[ωB97X-D3(BJ)] encounter complex of IrCl3 and NH3 en route to the oxidative-addition product IrH(NH2)Cl3 in the gas phase, triplet multiplicity: N-H distance (bond that the reaction breaks) = 1.02 Å, N-H Mayer bond order (bond that the reaction breaks) = 0.95, Ir-N distance (bond that the reaction forms) = 2.11 Å, Ir-N Mayer bond order (bond that the reaction forms) = 0.55, Ir-H distance (bond that the reaction forms) = 2.62 Å, Ir-H Mayer bond order (bond that the reaction forms) = 0.00
[RPBE//rev-vdW-DF2] CH2CCHCCH(ads) → CHCCHCCH(ads) + H(ads) on the Mo(110) surface: activation barrier from the adsorbed reactant = 0.23 eV, energy of the transition state relative to the gas-phase reactant = -4.23 eV
[ωB97M-V/C-PCM//B3LYP-D4] aqueous cleavage of the Sn-O bond of Sn(OH)3-OIn(OH)2(H2O) (a cluster model of an oxide of In, Ga, Zn or Sn, such as IGZO or ITO) by HF with H3O⁺, extra explicit H2O: 3, etchant: 1 mol/L, preassociated, pathway: metal binds incoming ligand first (remark: this method missed its lab check; the change with temperature is unreliable; the metal has fewer neighbors than in many solids, so may react far more easily than its film; the metal may hold too few waters; ωB97M-V's barriers on metals are below measured ones; forms with a further bridge, which can be much lower, were left out): log10 of the Eyring rate per bond in s⁻¹ (80 °C, 1 mol/L of preassociated etchant) = 6.0
[r²SCAN+rVV10] amorphous-phase Al2SiO5, one triplet O2 molecule, at the minimum-energy site of one simulation cell, centre 2.49 Å from the closest atom of the guest-free glass, closest contact O···Al = 2.22 Å (remark: not checked against measurements; a learned potential made the glass; the search can miss sites where the gas takes an electron or reacts): solution energy (from the free gas, negative if bound) = 0.00 eV, zero-point correction to the solution energy = 0.05 eV
[RPBE on r²SCAN geometries] intermetallic CuZn in Pm-3m, glide by [001] on the (110) slip plane (remark: not checked against measurements): unstable stacking fault energy (also relaxed sideways) = 339 mJ/m²
[HSE06 on r²SCAN+rVV10 geometries] HfO2 in the antipolar orthorhombic phase, space group Pbca (No. 61), film constrained in plane to the (001) net of the polar phase, biaxially strained by -1%, in its own energetically favored orientation (remark: not checked against measurements): highest filled level relative to the polar Pca21 film's (aligned at the anions) = -0.13 eV, lowest empty level relative to the polar Pca21 film's (aligned at the anions) = -0.21 eV
[transition-state theory on optB88-vdW//r²SCAN+rVV10] amorphous SiO2 with 4.1 OH/nm², reaction O-H* + TaCl5 → O-TaCl4* + HCl at a full inhibitor layer of (dimethylamino)trimethylsilane (bound by SiMe3(NMe2) + H* → SiC3H9* + C2H7N; 2.8 per nm²), less one molecule per cell,, cell footprint 1.45 nm², gas pressure set to 10 Pa (remark: not checked against measurements; one patch of a glass that a learned potential made; the slab has a lower form; with estimated vibrations): log10 of the net rate per site in s⁻¹, ignoring competing reactions (250 °C) = 0.7, log10 of the net rate per site in s⁻¹, ignoring competing reactions (400 °C) = 0.4, log10 of the net rate per site in s⁻¹, ignoring competing reactions (550 °C) = 0.2
[HSE06] diamond cubic Si, interstitial Zn (Zn_{i}), electrically neutral (remark: from a small supercell, whose images affect the defect strongly): on-site force constant of Zn (in any direction) = 6.3 eV/Å²
[ωB97M-V//r²SCAN+rVV10] HfO2(-111) (monoclinic, fluorinated surface, 18.3 F/nm²), reaction Hf(C2H5)* + F* + Zn(C2H5)2(g) → Hf(C2H5)2* + ZnF(C2H5)(g) at a top Hf atom (originally bonded to already come out onto the surface, 6.3 Å from its site, and has 6 F), restructured surface, 1.31 nm² supercell (remark: not checked against measurements; the surface has many rebuilt forms, and lower ones may exist; the surface is metastable, as it has a lower form): reaction energy of the ligand's uptake = 1.15 eV
[optB88-vdW//rev-vdW-DF2] reaction tmeda* → CH3N(CH2)CH2CH2N(CH3)CH3* + H* on Al/Ni-terminated NiAl(110), tmeda: tetramethylethylenediamine (remark: not checked against measurements): reaction energy (each species adsorbed separately) = 0.51 eV
[r²SCAN+rVV10//rev-vdW-DF2] decomposition of surface-bound CH3NCH to surface-bound CH3N and CH on silicon-terminated C54-TiSi2(111) (remark: the same calculation in rev-vdW-DF2 missed its lab check; the surface itself rearranges): activation barrier from the adsorbed reactant = 0.93 eV
[transition-state theory on CCSD(T)//PBE0-D3(BJ)] gas-phase reaction ZnCl(NHEt) → ZnCl(NH2) + C2H4 (remark: not checked against measurements): log10 of the high-pressure rate constant in s⁻¹ (200 °C) = -17.2, log10 of the high-pressure rate constant in s⁻¹ (300 °C) = -11.9, log10 of the high-pressure rate constant in s⁻¹ (400 °C) = -8.1